Simulation summary

| compound | symmetry | case | method | remark | result | experiment |
|---|---|---|---|---|---|---|
| GaInAlBSbAs3 | Pm, No. 6 | - | r²SCAN | - | average electron effective mass 0.17 m₀ | - |
| ZrHf2Se5S | Cm, No. 8 | - | PET-MAD-S 1.6 (machine-learned potential) | - | transverse wave speed cT in a polycrystalline solid 2.211 km s⁻¹; Debye temperature from elastic constants 249.0 K | - |
| Cu4ScIn | F-43m, No. 216 | - | r²SCAN | - | minimum optical phonon frequency ω_min at the Γ point (imaginary modes negative) 108.4 cm⁻¹ | - |
| Ti3Pd | Pm-3n | - | HSE06 | - | calculated bandgap 0.0 eV | - |
| Pt3CaP | P4mm, No. 99 | - | OFR2 | - | mean atomic volume 17 Å³ per atom | - |
| MnCo2In | Fm-3m | - | PBEsol | without LO-TO splitting | highest phonon wavenumber at q = 0 (without LO–TO splitting) 249 cm⁻¹ | - |
| Ni4Y3La | Cm, No. 8 | - | r²SCAN | - | density 6.444 g/cc; average distance from each atom to its closest neighbor 2.697 Å; lattice constant a 7.543 Å; unit-cell parameter b 8.512 Å; cell length c 5.474 Å; conventional unit cell angle β 110.1 degrees | - |
| Na2GaAlO4 | I-4 | - | r²SCAN | - | average lattice thermal conductivity at 300 K 6.497 W/mK; lattice contribution to the thermal conductivity normal to the c axis at 300 K 6.613 W/mK; c-axis lattice thermal conductivity at 300 K 6.265 W/mK; lattice thermal conductivity (κxx + κyy + κzz)/3 at 300 K with one isotope per element 6.508 W/mK | - |
| TiIrAs | P-62m | - | r²SCAN | - | mean atomic volume 15 Å³ per atom | - |
| Cu2ZnCl4 | I-42m | - | HISS+SOC | - | calculated lowest direct bandgap 3.926 eV; hole effective mass (harmonic mean over directions) 1.683 m₀; G_Hill 9.41 GPa; E_Hill 24.50 GPa; C11 25.94 GPa; C12 14.79 GPa | - |
| SrTiSi2O7 | Cmcm | - | r²SCAN+D3(BJ) | - | E_f -3.3 eV/atom | - |
| WRu2Cu | Pmmm | - | PBEsol | - | bulk elastic modulus 290 GPa | - |
| CsRbTe | P4/nmm | +3% biaxial strain in the (001) plane, other dimensions held | HSE06 | - | calculated bandgap 2.5 eV | - |
| Zn2NiHf | F-43m, No. 216 | - | r²SCAN | - | density 10.60 g/cc; average distance from each atom to its closest neighbor 2.655 Å; lattice constant a 6.132 Å; mean distance between the nickel site and the 8 closest atoms 2.655 Å | - |
| Nb5W | C2/m, No. 12 | - | HSE12s | - | mean density of states in a window of roughly ±0.2 eV centred on EF 0.999 states/eV per atom | - |
| Fe2CaAs2 | P-3m1, No. 164 | - | HSE06 | not the ground state | mean density of states in a window of roughly ±0.2 eV centred on EF 0.229 states/eV per atom; near-EF spin polarization -26.37 %; highest spin magnetic moment among all atomic sites 3.554 μ_B | Fe2CaAs2 (orthorhombic): ordered moment = 0.8 μB (for Fe, antiferromagnetic low-temperature phase) |
| AuGeTe4 | C2/m | +1.2% biaxial strain in the (010) plane | HSE06 | - | calculated bandgap 0.0 eV | - |
| Al2BAs3 | P3m1, No. 156 | P = 3 GPa | MN12-SX | - | calculated bandgap 1.3 eV | - |
| La4NAsSb2 | P2/m, No. 10 | - | PET-OMAD-S (machine-learned potential) | - | bulk elastic modulus 62 GPa | - |
| Mg3PI3 | Pm, No. 6 | - | r²SCAN | - | low-frequency dielectric constant 7 | - |
| chi-Co3W | - | biaxial ε∥ = -2%, (0001) plane | r²SCAN | - | net magnetization 0.4 μB per atom | - |
| AgTlS | P-6m2, No. 187 | - | PBEsol | without LO-TO splitting | highest phonon wavenumber at q = 0 (without LO–TO splitting) 228 cm⁻¹ | - |
| KAg3ZrSe4 | P-43m | - | r²SCAN | - | minimum optical phonon frequency ω_min at the Γ point (imaginary modes negative) 36.23 cm⁻¹; relative permittivity εr (electronic contribution, averaged over directions) 4.864; long-wavelength index of refraction (isotropic average) 2.205; birefringence (ne − no) 0.000 | - |
| Sc4O4IBr3 | Cm | - | r²SCAN+D3(BJ) | doubtful | hole effective mass (harmonic mean over directions) 0.751 m₀ | - |